Computed values

## bare Rh(111), ordered monolayer of the thiol C10H5F17S (R-SH → RS* + ½ H2, R = 1H,1H,2H,2H-perfluorodecyl), 2.3 molecules per nm², 1 per cell
rev-vdW-DF2 results
remark: not checked against measurements
reaction energy per molecule (from the uncoated surface and the gas, negative if favourable): -2.57 eV
reaction energy per area (from the uncoated surface and the gas, negative if favourable): -5.9 eV/nm²
work function of the uncoated surface: 5.46 eV

## clean (001) surface of monoclinic ZrO$_2$, ordered monolayer of the amine C10H6F17N (R-NH2 → RNH2*, R = 1H,1H,2H,2H-perfluorodecyl), packing density 3.73 molecules/nm², 1 per supercell
rev-vdW-DF2 results
remark: not checked against measurements; the surface may rebuild to a lower form
reaction energy per molecule (from the uncoated surface and the gas, negative if favourable): -2.03 eV
reaction energy per area (from the uncoated surface and the gas, negative if favourable): -7.6 eV/nm²

## clean wurtzite ZnO(10$\bar{1}$0) slab, ordered monolayer of the amine C18H39N (R-NH2 → RNH2*, R = octadecyl), packing density 2.98 molecules/nm², 1 per supercell
optB88-vdW on rev-vdW-DF2 geometries results
remark: not checked against measurements
reaction energy per molecule (from the uncoated surface and the gas, negative if favourable): -3.58 eV

## pristine GaN(10$\bar{1}$0), ordered monolayer of the thiol C6HF5S (R-SH → RS* + H*, R = pentafluorophenyl, H* on a surface anion), packing density 3.04 molecules/nm², 1 per supercell
r2SCAN+rVV10 on rev-vdW-DF2 geometries results
remark: not checked against measurements
reaction energy per molecule (from the uncoated surface and the gas, negative if favourable): -3.47 eV

## bare CoSi2(111), ending in a Si-Co-Si trilayer, ordered monolayer of the carboxylic acid C11H5F17O2 (R-COOH → RCOO* + ½ H2, R = 1H,1H,2H,2H-perfluorodecyl), packing density 2.34 molecules/nm², 2 per supercell
BEEF-vdW on rev-vdW-DF2 geometries results
remark: not checked against measurements
reaction energy per molecule (from the uncoated surface and the gas, negative if favourable): -1.54 eV
work function of the uncoated surface: 5.37 eV

## pristine TiC(100), ordered monolayer of the thiol C12H26S (R-SH → RS* + ½ H2, R = dodecyl), packing density 5.36 molecules/nm², 1 per supercell
optB88-vdW on rev-vdW-DF2 geometries results
remark: not checked against measurements
reaction energy per molecule (from the uncoated surface and the gas, negative if favourable): -1.96 eV

## bare Ag(111) surface, ordered monolayer of the phosphonic acid C2H7O3P (R-PO(OH)2 → RPO3H* + ½ H2, R = ethyl), packing density 4.63 molecules/nm², 1 per supercell
rev-vdW-DF2 results
remark: not checked against measurements
reaction energy per molecule (from the uncoated surface and the gas, negative if favourable): -1.13 eV
reaction energy per area (from the uncoated surface and the gas, negative if favourable): -5.2 eV/nm²
work function of the uncoated surface: 4.77 eV

## bare Pt(111) surface, ordered monolayer of the alcohol C8H18O (R-OH → RO* + ½ H2, R = octyl), packing density 3.75 molecules/nm², 1 per supercell
r2SCAN+rVV10 on rev-vdW-DF2 geometries results
remark: not checked against measurements
reaction energy per molecule (from the uncoated surface and the gas, negative if favourable): -0.35 eV
work function of the uncoated surface: 5.85 eV

## bare rutile TiO2(110), ordered monolayer of the phosphonic acid C4H11O3P (R-PO(OH)2 → RPO3H* + H*, R = butyl, H* on a surface anion), 2.61 molecules per nm², 1 per cell
rev-vdW-DF2 results
remark: not checked against measurements; sensitive to the slab's thickness
reaction energy per molecule (from the uncoated surface and the gas, negative if favourable): -2.86 eV
reaction energy per area (from the uncoated surface and the gas, negative if favourable): -7.5 eV/nm²

## bare Ni(111), ordered monolayer of the phosphonic acid C18H39O3P (R-PO(OH)2 → RPO3* + H2, R = octadecyl), 4.81 molecules per nm², 1 per cell
rev-vdW-DF2 results
remark: not checked against measurements
reaction energy per molecule (from the uncoated surface and the gas, negative if favourable): -2.14 eV
reaction energy per area (from the uncoated surface and the gas, negative if favourable): -10.3 eV/nm²
work function of the uncoated surface: 5.37 eV

## pristine AlN(10$\bar{1}$0), ordered monolayer of the thiol C4H10S (R-SH → RS* + H*, R = butyl, H* on a surface anion), packing density 2.59 molecules/nm², 2 per supercell
BEEF-vdW on rev-vdW-DF2 geometries results
remark: not checked against measurements
reaction energy per molecule (from the uncoated surface and the gas, negative if favourable): -3.01 eV

## clean β-Ga$_2$O$_3$(010), ordered monolayer of the carboxylic acid C13H26O2 (R-COOH → RCOO* + H*, R = dodecyl, H* on a surface anion), packing density 4.37 molecules/nm², 3 per supercell
optB88-vdW on rev-vdW-DF2 geometries results
remark: not checked against measurements; the uncoated surface has a lower, rebuilt form
reaction energy per molecule (from the uncoated surface and the gas, negative if favourable): -3.82 eV